DFT results

## monoclinic ordered Zr2.5Ti0.5Pt2Ni in Pm
BEEF-vdW results
remark: doubtful: it includes the strain energy of another functional's geometry
energy relative to the composition-weighted average of Ti3Pt2Ni and Zr3Pt2Ni in their P21/m forms: 8.743 meV atom⁻¹

## monoclinic ordered Zr0.5Ti2.5Pt2Ni in Pm
r2SCAN results
remark: doubtful: the cell and its end members may not have kept one structure
energy relative to the composition-weighted average of Ti3Pt2Ni and Zr3Pt2Ni in their P21/m forms: 9.26 meV atom⁻¹